Calculated properties

W2Rh in Fd-3m
functional: rev-vdW-DF2
formation energy: 0.4 eV per atom

Ga2SeS2 in Cm
functional: r2SCAN
formation energy: -0.8 eV per atom

TlGa2Al3As6 in P3m1
functional: r2SCAN+SOC
electron effective mass: 0.06 electron masses

ScAu2AgGa2 in P-3m1
functional: MACE-MPA-0 (machine-learned potential)
lowest optical phonon at the zone centre (negative if imaginary): 16.26 cm⁻¹

KAuC2 in P42/mmc, +1.2% biaxial strain in the (001) plane
functional: r2SCAN
volume: 25 Å³ per atom

Cd3S2Se in Immm
functional: PBEsol
lowest optical phonon at the zone centre (negative if imaginary): 53.72 cm⁻¹

ordered HfGe0.25Sn0.75 in P-43m
functional: HSE06
remark: without LO-TO splitting
highest zone-center phonon: 195 cm⁻¹

MgRh2PtB in P4/mmm
functional: SevenNet-l3i5 (machine-learned potential)
shear modulus (Hill average): 45.05 GPa
Young's modulus (Hill average): 125.2 GPa
elastic constant C11: 302.6 GPa
elastic constant C12: 121.4 GPa
elastic constant C13: 116.3 GPa
elastic constant C33: 387.7 GPa

SrMg2As2 in C2/m
functional: r2SCAN
elastic Debye temperature: 364.6 K

VWSe3Te in P3m1, using the NbWSe3Te cell parameters
functional: r2SCAN+D3(BJ)
lowest optical phonon at the zone centre (negative if imaginary): 20.19 cm⁻¹

Zn3InAl in P6_3mc
functional: PET-OMat-S (machine-learned potential)
remark: without LO-TO splitting
highest zone-center phonon: 259 cm⁻¹

GeSb2S4 in R-3m, under biaxial strain of -2% in the (0001) plane
functional: HSE06
calculated band gap: 0.8 eV

Ca3Ag2Ga in P4/mmm
functional: optB86b-vdW
density of states within about 0.2 eV of the Fermi level: 0.614 states/eV per atom

SnBi3 in Pmm2
functional: vdW-DF3-opt2
volume: 33 Å³ per atom

CuNbO3 in R-3
functional: HSE06
remark: doubtful: two programs disagree under PBEsol
formation energy: -2.0 eV per atom

Cs2Cd2SPo2 in C2/m
functional: HSE06
remark: without LO-TO splitting
highest zone-center phonon: 309 cm⁻¹

In2Ga3P3Te3 in Pmm2
functional: MACE-MPA-0 (machine-learned potential)
formation energy: -0.3 eV per atom

Ba2AlTaO6 in Fm-3m
functional: SevenNet-0+D3(BJ) (machine-learned potential)
bulk modulus: 160 GPa

CrRh2Sn in I4/mmm
functional: PBEsol
formation energy: -0.3 eV per atom

Ga2Sc2AlN5 in R3m, at p = 6 GPa
functional: r2SCAN
lattice constant a: 3.023 Å
lattice constant c: 36.83 Å
density: 5.577 g/cm³
mean distance to the nearest neighbour: 2.119 Å
shortest distance from Ga to its first shell of neighbours: 2.099 Å
longest distance from Ga to its first shell of neighbours: 2.132 Å

CuNiGe3O8 in Cm, -2.25% biaxial (100) strain at constant perpendicular cell length
functional: HISS
magnetic moment: 0.2 μB per atom

A15 V3Ir in Pm-3n, ε_[001] = -3%, uniaxial
functional: BEEF-vdW
density of states within about 0.2 eV of the Fermi level: 0.696 states/eV per atom
energy relative to the unstrained cell: 16.46 meV/atom
uniaxial stress, positive in tension: -12.65 GPa

KLuPo2 in P6_3/mmc
functional: LDA+SOC
remark: doubtful: it includes the strain energy of another functional's geometry
formation energy: -0.9 eV per atom

HgZn2Sn2Te5 in Imm2
functional: PBEsol
formation energy: -0.2 eV per atom